Calculated properties

Si dangling bond back-bonded to two Si and one O near the HfO2/Si(001) interface, 0.6 Å into the Si from interface 2, the lower (001) face of Si against HfO2, total charge 0, reaction: among the atoms of Si-F + H2O, a step that breaks Si-F, Hf-O, O-Hf, Hf-O and O-H and forms Si-O, O-Hf, O-H, Hf-F and Hf-O
functional: r²SCAN+rVV10
remark: one path at one site in one model; an end point may not be fully relaxed; not checked against measurements
energy of the initial state relative to the neutral passivated site alone and H2O in the gas: -1.30 eV